Simulation summary

| Compound | Symmetry | Case | Method | Remark | Result |
|---|---|---|---|---|---|
| (001)-oriented Fe5 Ni2 surface | I4/mmm | - | BEEF-vdW, on RPBE's structures | - | energy of adsorption Ead of oxygen at the BEEF-vdW level 0.21 eV |
| (10-10)-oriented Se4 Ta3 surface | P6_3/m | - | BEEF-vdW, on RPBE's structures | - | energy of adsorption Ead of oxygen at the BEEF-vdW level -2.76 eV; E_ads of OOH (BEEF-vdW) 0.99 eV; BEEF-vdW adsorption energy of O relative to that of OOH -3.75 eV |
| (001)-oriented Ge3 Mn2 Rh1 surface | Cmmm | - | BEEF-vdW, on RPBE's structures | - | energy of adsorption Ead of oxygen at the BEEF-vdW level -0.12 eV |
| Ti2Ta3B6 | Amm2 | (001) surface, slab: large | BEEF-vdW, on RPBE's structures | - | energy of adsorption Ead of oxygen at the BEEF-vdW level -2.39 eV |
| (101)-oriented Ga1 Ge1 Pt6 surface | I-42m | - | BEEF-vdW, on RPBE's structures | - | energy of adsorption Ead of oxygen at the BEEF-vdW level 1.17 eV; E_ads of CO (BEEF-vdW) -1.56 eV; BEEF-vdW adsorption energy of O relative to that of CO 2.73 eV |
| (010)-oriented Ge1 Sc5 Se5 surface | C2/m | - | BEEF-vdW, on RPBE's structures | - | energy of adsorption Ead of oxygen at the BEEF-vdW level -0.70 eV |
| SrPd2In | P63/mmc | (11-20) surface, slab: large | BEEF-vdW, on RPBE's structures | - | energy of adsorption Ead of oxygen at the BEEF-vdW level -0.56 eV |
| (210)-oriented Nb1 Ni1 Si1 surface | Pnma | - | BEEF-vdW, on RPBE's structures | - | energy of adsorption Ead of oxygen at the BEEF-vdW level -1.39 eV; energy of adsorption Ead of carbon at the BEEF-vdW level 1.92 eV; BEEF-vdW adsorption energy difference (C minus O) 3.31 eV |
| (201)-oriented N4 Y3 Zr1 surface | Cmmm | - | BEEF-vdW, on RPBE's structures | - | energy of adsorption Ead of oxygen at the BEEF-vdW level -0.50 eV |
| C15 CaIr2 | Fd-3m | (111) surface | BEEF-vdW, on RPBE's structures | - | energy of adsorption Ead of oxygen at the BEEF-vdW level -0.84 eV; E_ads of CO (BEEF-vdW) -2.59 eV; BEEF-vdW adsorption energy of O relative to that of CO 1.75 eV |
| paramelaconite (Cu4O3) | - | (112)-oriented surface | BEEF-vdW, on RPBE's structures | relaxed again to a volume 9% larger than its try's | energy of adsorption Ead of oxygen at the BEEF-vdW level 1.75 eV; E_ads of OH (BEEF-vdW) -0.06 eV; BEEF-vdW adsorption energy of O relative to that of OH 1.81 eV |
| (111)-oriented CrB-type tantalum monoboride surface | - | - | BEEF-vdW, on RPBE's structures | - | energy of adsorption Ead of oxygen at the BEEF-vdW level -1.63 eV |
| (110)-oriented Heusler YAg2In surface | - | - | BEEF-vdW, on RPBE's structures | - | energy of adsorption Ead of oxygen at the BEEF-vdW level -1.02 eV |
| (010)-oriented Ta1 W1 surface | Cmmm | - | BEEF-vdW, on RPBE's structures | - | energy of adsorption Ead of oxygen at the BEEF-vdW level -2.16 eV; energy of adsorption Ead of nitrogen at the BEEF-vdW level -2.02 eV; BEEF-vdW adsorption energy difference (N minus O) 0.14 eV |
| (10-12)-oriented C14 ZrOs2 surface | - | - | BEEF-vdW, on RPBE's structures | - | energy of adsorption Ead of oxygen at the BEEF-vdW level -2.15 eV; energy of adsorption Ead of nitrogen at the BEEF-vdW level -1.69 eV; BEEF-vdW adsorption energy difference (N minus O) 0.47 eV |
| ZrRh | Cmcm | (010) surface | BEEF-vdW, on RPBE's structures | - | energy of adsorption Ead of oxygen at the BEEF-vdW level -2.12 eV |